Simulation summary

F⁻ attack on a Ge(OH)₃-OGe(OH)₃ cluster representing GeO₂ with Ge–O bond rupture in aqueous medium, 3 additional explicit H₂O, etchant at 1 mol L⁻¹, alternative pathway (associative) rather than the lowest found
functional: ωB97M-V/C-PCM//B3LYP-D4
remark: this method missed its lab check
largest free energy barrier at 25 °C measured from the reactants or any preceding minimum: 78.5 kJ mol⁻¹

silicon–chlorine bond cleavage in SiCl(OH)₂-Cl by HF under aqueous conditions, 3 additional explicit water molecules, 1 M etchant, associative mechanism
functional: ωB97M-V/C-PCM//B3LYP-D4
remark: this method missed its lab check
largest free energy barrier at 25 °C measured from the reactants or any preceding minimum: 48.9 kJ mol⁻¹
log₁₀(k_TST/s⁻¹) per bond (25 °C, [etchant] = 1 M): 4.2